DFT results

- MgHg<sub>2</sub>Zn<sub>2</sub>O<sub>5</sub> (space group C2/m): DFT (PBEsol) (remark: doubtful: it includes the strain energy of another functional's geometry) formation energy from the elements -1.08 eV/atom
- SiC<sub>7</sub> (space group P-43m), +1% equibiaxial strain in (001): DFT (PBE) static dielectric constant κ 7.2